Calculated properties

At the r2SCAN meta-GGA level, the recoil ejection of SiF3 from the surface of H-terminated Si0.5Ge0.5(100)-(2×1) (one H per dimer atom) after addition of 3.3 HF per nm² (recoil group: whole SiF3, direction: outward normal, surface attachment: 1 Si-Ge bond, depth of group's Si below highest atom: 1.40 Å, cell: 1.22 nm², temperature: 0 K) shows a Si–Ge internuclear separation for the bond holding it to the surface before the recoil is applied of 2.37 Å, a mean Si-F bond length within the group (before the kick) of 1.59 Å and a pre-recoil total Bader charge of the fragment of -0.08 e.